PET-OMat-S (machine-learned potential) run on In2GaP3 in Immm, No. 71 finished: formation energy = 0.03 eV per atom
HSE06+D3 run on carbon dioxide (CO2) in Pnma, No. 62 finished: cell length a = 9.186 Å, c-axis length = 3.779 Å, ρ = 1.591 g/cm^3, mean nearest-neighbour distance = 1.162 Å; vs experiment: CO2 (dry ice, Pa-3): density = 1.56 g/cm³
PBEsol run on Mn3Pb in P4mm, No. 99 finished: cell volume per atom = 14.7 Å³ per atom
HSE06 run on cobalt (Co) in P4_132, No. 213, -2.4% biaxial strain in the (001) plane finished: total magnetic moment per atom = 1.89 μB/atom; vs experiment: unstrained Co (hexagonal, P63/mmc): saturation moment per atom = 1.715 μB (near 0 K)
MACE-MPA-0 (machine-learned potential) run on diniobium carbide (Nb2C) in P-3m1, No. 164, +1% biaxial strain in the (11-20) plane finished: ΔE vs. the undeformed cell = 3.341 meV per atom, average in-plane stress (σ_xx + σ_yy)/2 (tensile > 0) = 3.728 GPa
r2SCAN+D3(BJ) run on PbH3BrClF in Pnma, No. 62, at 2 GPa finished: theoretical smallest direct gap = 2.861 eV
HSEsol run on MnFe4Co3 in Pmm2, No. 25 (remark: doubtful: it relaxed to a cell whose proportions differ from the given one's by over 8%) finished: cell volume per atom = 11.8 Å³ per atom
PBEsol run on RuCo5 in P-62m finished: mean density of states in a window of roughly ±0.2 eV centred on E_F = 1.472 states/eV per atom, spin polarization ratio near the Fermi energy = 13.60 %, largest atomic spin magnetic moment = 1.285 μB, E_MAE (easy axis > 0) = -0.020 meV per atom, magnetocrystalline anisotropy energy density (positive for an easy axis) = -0.293 MJ/m³, local orbital moment on the most magnetic species = 0.045 μB
PBEsol run on Ga4Bi3N in Pm-3m, No. 221 finished: incompressibility = 62 GPa
MS1 run on Cs2LiRuC6N6 in Fm-3m, No. 225 finished: formation energy = -0.17 eV per atom
MACE-MPA-0 (machine-learned potential) run on Co2B3 in P6_3/mmc, No. 194 (remark: doubtful: it relaxed to a cell whose proportions differ from the given one's by over 8%) finished: formation energy = -0.16 eV per atom
AM05+SOC run on HfFeSb in P6_3mc, No. 186 finished: theoretical energy band gap = 0.00 eV
rSCAN run on CoCu4Al7 in Cmm2, No. 35, at 16 GPa finished: mean density of states in a window of roughly ±0.4 eV centred on E_F = 0.345 states/eV per atom
PBEsol run on HfPdAg in I4mm, No. 107 finished: C13 = 112.7 GPa, C33 = 261.6 GPa, C44 = 71.67 GPa, Poisson's ratio (Voigt–Reuss–Hill average) = 0.337
optB88-vdW run on PbZnTe2 in R-3m, No. 166, at 1.5 GPa finished: theoretical energy band gap = 0.00 eV
HISS run on NiFe8Pt3 in P2/m, No. 10 finished: mean density of states in a window of roughly ±0.4 eV centred on E_F = 0.215 states/eV per atom, spin polarization ratio near the Fermi energy = -19.30 %, largest atomic spin magnetic moment = 3.454 μB
rVV10 run on C5FeO5 in C2/c, No. 15, at 3 GPa finished: theoretical energy band gap = 3.23 eV
PBEsol run on Hf5C4O in R-3m, No. 166 finished: cell volume per atom = 12.2 Å³ per atom
rVV10 run on C20H16Br4FeS8Se8 in P-1, No. 2, -0.5% uniaxial strain along [010] finished: cell volume per atom = 15.6 Å³ per atom
HSE06+D3 run on C7H8N4S in P2_1, No. 4, at 1 GPa finished: maximum first-shell bond length around nitrogen = 1.444 Å, volumetric strain = -6.851 %
PET-MAD-S 1.6 (machine-learned potential) run on CaCd in Pnma, No. 62 (remark: doubtful: it relaxed to a cell whose proportions differ from the given one's by over 8%) finished: cell volume per atom = 29.4 Å³ per atom
r2SCAN run on Cu7Si2 in P-3m1, No. 164, at 6 GPa finished: volumetric strain = -3.395 %
LDA run on KFeO3 in Pm-3m, spins 120° spiral finished: total magnetic moment per atom = 0.00 μB/atom
HISS run on VPt2Al4 in R-3m, No. 166, +3% uniaxial strain along [1-100] (remark: not the ground state; doubtful: the result may have an error that comes from the set-up or the analysis) finished: largest atomic spin magnetic moment = 2.548 μB